Computed values

compound & functional & remark & reaction threshold energy from thermochemistry at 0 K [eV] \\
\hline
dipolar dissociation (DD) channel e⁻ + CClBr₃ → Cl⁻ + [CBr₃]⁺ + e⁻ (gas phase) & r2SCAN-D4//ωB97X-D3(BJ) & not checked against measurements & 6.94 \\
dissociative attachment process e + MnH(CO) → H + Mn(CO)⁻ in the gas phase & B2GP-PLYP-D3(BJ)//ωB97X-D3(BJ) & not checked against measurements; spin-contaminated & 1.87 \\
the gas-phase dissociative ionization e⁻ + AsCl2(NHMe) → AsCl2 + NHMe⁺ (rearranged) + 2 e⁻ & B2GP-PLYP-D3(BJ)//ωB97X-D3(BJ) & not checked against measurements & 8.74 \\
the gas-phase dissociative ionization e⁻ + B(NH3) → B⁺ + NH3 + 2 e⁻ & CCSD(T)//ωB97X-D3(BJ) & not checked against measurements; the neutral has a lower form & 8.71 \\
gas-phase DEA reaction GaCl₃(PH₃) + e⁻ → GaCl₂(PH₃) + Cl⁻ & B2GP-PLYP-D3(BJ)//ωB97X-D3(BJ) & not checked against measurements & 0.85 \\
the gas-phase ion-pair formation e⁻ + ZnCl(OMe) → ZnCl⁻ + OCH3⁺ (rearranged) + e⁻ & ωB97M-V//ωB97X-D3(BJ) & not checked against measurements & 8.44 \\
gas-phase dissociative electron attachment e⁻ + SiMe3(tBu) → SiMe2(tBu)⁻ + CH3 & B2GP-PLYP-D3(BJ)//ωB97X-D3(BJ) & not checked against measurements & 2.94 \\
the gas-phase dissociative ionization e⁻ + VO(OH)2 → VO(OH) + OH⁺ + 2 e⁻ & PBE0-D3(BJ)//ωB97X-D3(BJ) & not checked against measurements & 17.55 \\